DFT (r2SCAN) predicts that HfCuN₂ in I4₁/amd, #141 has a lowest optical phonon frequency at Γ (imaginary shown as negative) of 97.04 cm^-1.
HSE03 predicts that NbHfGe₂ in Imm2, #44 has a density of states within about 0.2 eV of the Fermi energy of 0.602 states/eV per atom and a mean Fermi speed of 3.033 10⁵ m/s.
r2SCAN+rVV10 gives palmierite-type Nb₂Ba₃O₈ (-3% biaxial strain in the (10-10) plane, other dimensions held) a calculated E_g of 5.24 eV.
DFT-PBEsol predicts that Ba3Be2As4 in C2/m has a lowest optical phonon frequency at Γ (imaginary shown as negative) of 63.39 cm^-1.
hybrid DFT (HSE06) predicts that Sc2AlN in P63/mmc has a B_0 of 116 GPa.
hybrid DFT (HSE06) predicts that InAu₂BS₄ in I4̄, #82 has a formation energy of -0.26 eV atom⁻¹.
MACE-MPA-0 (machine-learned potential) gives CuNiZrSi₂ in I4̄m2, #119 a lowest optical phonon frequency at Γ (imaginary shown as negative) of 125.9 cm^-1.
PET-OMat-S (machine-learned potential) predicts that PtRhRuV in Pmmm, #47 has a lowest optical phonon frequency at Γ (imaginary shown as negative) of 70.33 cm^-1.
DFT-PBEsol predicts that Ca3Al2Te6 in R3 (-2% biaxial strain in the (0001) plane) has a lattice parameter along the a axis of 8.416 Å, a length of lattice vector c of 19.08 Å, a crystal density of 4.001 g/cm^3, a mean NN distance of 2.721 Å, a d_min(Al–first shell) of 2.571 Å and a maximum distance from Al to its first-shell neighbors of 2.692 Å.
DFT (r2SCAN) gives NiCr₄AgSe₈ in F4̄3m, #216 (remark: doubtful: the run may have ended in a false, metastable or unconverged electronic or spin state) a near-E_F spin polarization of -4.13 %.
In experiments on Mg0.5Zn0.5O (alloy), the band gap is 4.5 eV (film, metastable solid solution). TPSS gives ordered Mg₀.₅Zn₀.₅O in P6̄m2, #187 a calculated E_g of 1.32 eV.
DFT-PBEsol predicts that NbP4 in C2/c has a formation energy of -0.43 eV atom⁻¹.